Computed values

formula, space group, functional, result
Sr₇ZrN₆, "Pbcn, #60", DFT (r2SCAN), mean Bader basin volume (Sr) 19.8 Å³; mean Bader basin volume (Zr) 13.1 Å³; mean Bader basin volume (N) 22.2 Å³
Cs2Ga2O(BO3)2, P21/c, DFT (r2SCAN), mean Bader basin volume (Cs) 35.1 Å³; mean Bader basin volume (Ga) 8.8 Å³; mean Bader basin volume (B) 1.6 Å³; mean Bader basin volume (O) 17.0 Å³
AuIr₅S₈, "F4̄3m, #216", DFT (r2SCAN), mean Bader basin volume (Au) 23.3 Å³; mean Bader basin volume (Ir) 16.8 Å³; mean Bader basin volume (S) 17.5 Å³
Sc₆Bi₂As, "P6̄2m, #189", DFT (r2SCAN), mean Bader basin volume (Sc) 15.2 Å³; mean Bader basin volume (Bi) 40.8 Å³; mean Bader basin volume (As) 33.5 Å³
IrNb₄S₈, "P6₃/mmc, #194", DFT (r2SCAN), mean Bader basin volume (Ir) 15.6 Å³; mean Bader basin volume (Nb) 13.1 Å³; mean Bader basin volume (S) 20.4 Å³
tetragonal CsN₃, "I4/mcm, #140", DFT (r2SCAN), mean Bader basin volume (Cs) 37.1 Å³; mean Bader basin volume (N) 16.6 Å³
CuSbF7, Imma, r2SCAN+U, mean Bader basin volume (Cu) 8.9 Å³; mean Bader basin volume (Sb) 8.2 Å³; mean Bader basin volume (F) 15.5 Å³
SrAu₄Al₄, "I4/m, #87", DFT (r2SCAN), mean Bader basin volume (Sr) 22.1 Å³; mean Bader basin volume (Au) 33.7 Å³; mean Bader basin volume (Al) 7.3 Å³
Ti6BiN, R-3m, DFT (r2SCAN), mean Bader basin volume (Ti) 14.9 Å³; mean Bader basin volume (Bi) 29.3 Å³; mean Bader basin volume (N) 12.3 Å³
ordered Ba₀.₅Sr₀.₅Sn, "Cmcm, #63", DFT (r2SCAN), mean Bader basin volume (Ba) 31.0 Å³; mean Bader basin volume (Sr) 23.8 Å³; mean Bader basin volume (Sn) 46.6 Å³
Cu2MnSn3S8, R-3m, DFT (r2SCAN), mean Bader basin volume (Cu) 14.6 Å³; mean Bader basin volume (Mn) 11.1 Å³; mean Bader basin volume (Sn) 14.8 Å³; mean Bader basin volume (S) 24.9 Å³
Y₄ZrSb₅, "I4/m, #87", r2SCAN+rVV10, mean Bader basin volume (Y) 16.6 Å³; mean Bader basin volume (Zr) 17.0 Å³; mean Bader basin volume (Sb) 40.0 Å³
BaPd₄As₃, "P4/mmm, #123", DFT (r2SCAN), mean Bader basin volume (Ba) 27.1 Å³; mean Bader basin volume (Pd) 18.5 Å³; mean Bader basin volume (As) 21.0 Å³
Cu2MnTe2, F-43m, DFT (r2SCAN), mean Bader basin volume (Cu) 15.3 Å³; mean Bader basin volume (Mn) 13.4 Å³; mean Bader basin volume (Te) 32.5 Å³
ScTeI, "Pmmn, #59", r2SCAN+rVV10, mean Bader basin volume (Sc) 11.6 Å³; mean Bader basin volume (Te) 42.2 Å³; mean Bader basin volume (I) 47.0 Å³
La₃RuTl, "P6₃/m, #176", DFT (r2SCAN), mean Bader basin volume (La) 27.0 Å³; mean Bader basin volume (Ru) 24.6 Å³; mean Bader basin volume (Tl) 46.3 Å³
CaLaY2S4, P2/m, DFT (r2SCAN), mean Bader basin volume (Ca) 13.4 Å³; mean Bader basin volume (La) 22.2 Å³; mean Bader basin volume (Y) 15.5 Å³; mean Bader basin volume (S) 28.6 Å³
SrAg2SnGe, I4mm, DFT (r2SCAN), mean Bader basin volume (Sr) 20.1 Å³; mean Bader basin volume (Ag) 22.7 Å³; mean Bader basin volume (Sn) 28.4 Å³; mean Bader basin volume (Ge) 23.9 Å³
BaCaMgSb₂, "Cmc2₁, #36", r2SCAN+rVV10, mean Bader basin volume (Ba) 30.9 Å³; mean Bader basin volume (Ca) 15.3 Å³; mean Bader basin volume (Mg) 8.0 Å³; mean Bader basin volume (Sb) 55.6 Å³
Li₂CeCl₆, "P3̄1c, #163", r2SCAN+rVV10, mean Bader basin volume (Li) 3.7 Å³; mean Bader basin volume (Ce) 17.5 Å³; mean Bader basin volume (Cl) 31.6 Å³
ScRhIrSi2, I-4m2, DFT (r2SCAN), mean Bader basin volume (Sc) 11.3 Å³; mean Bader basin volume (Rh) 18.5 Å³; mean Bader basin volume (Ir) 22.6 Å³; mean Bader basin volume (Si) 12.5 Å³
RbHgPdBr₅, "C2/c, #15", r2SCAN+rVV10, mean Bader basin volume (Rb) 28.8 Å³; mean Bader basin volume (Hg) 26.4 Å³; mean Bader basin volume (Pd) 19.0 Å³; mean Bader basin volume (Br) 36.7 Å³
LaZn, "Pnma, #62", DFT (r2SCAN), mean Bader basin volume (La) 27.1 Å³; mean Bader basin volume (Zn) 25.5 Å³
Cu₂Au₅Ga, "I4/mmm, #139", DFT (r2SCAN), mean Bader basin volume (Cu) 11.6 Å³; mean Bader basin volume (Au) 18.2 Å³; mean Bader basin volume (Ga) 13.1 Å³